At the DFT (PBEsol) level, the (010) surface plane of GeSiO4 in Cmmm (9.2 Å thick film) shows a surface energy σ of 1.24 J/m^2.